Crystal & Space group & System & Functional & Result \\
\hline
K2LiAlH6 & Fm-3m & - & PBEsol & volume 11.5 Å³/atom \\
In$_{2}$Zn$_{2}$CdO$_{6}$ & R3m, no. 160 & (11$\bar{2}$0) plane strained biaxially by -3% & r2SCAN & volume 13.1 Å³/atom \\
Ga$_{2}$AgNaS$_{4}$ & I$\bar{4}$, no. 82 & - & PBEsol & elastic constant C33 55.46 GPa; elastic constant C44 22.66 GPa; Poisson's ratio (Hill average) 0.368; longitudinal speed of sound in a polycrystal 4.492 km/s; transverse speed of sound in a polycrystal 2.051 km/s; elastic Debye temperature 246.1 K \\
Rb2CrF5 & P4/mmm & +4.5% biaxial strain in the (001) plane, other dimensions held & PBEsol+DMFT & largest lasting moment of a d shell in the paramagnet 2.925 μB; largest instantaneous moment of a d shell 3.008 μB \\